Simulation summary

We ran r2SCAN meta-GGA on Ru6NbTa5 (space group Immm) and found that its formation energy is -0.41 eV/atom.

When Zr3Ge2 (space group P4/mbm) is calculated with r2SCAN meta-GGA, the average interband ε₂ between 800 and 2500 nm is 29.

When Mg3LaP3 (space group R-3) is calculated with r2SCAN meta-GGA, the mean net atomic charge of La from Bader analysis is 1.75 e, the mean net atomic charge of Mg from Bader analysis is 1.61 e and the mean net atomic charge of P from Bader analysis is -2.19 e.

When C3H10CaCl2N2O4 (space group P-1) is calculated with r2SCAN+rVV10, the formation energy is -1.01 eV/atom.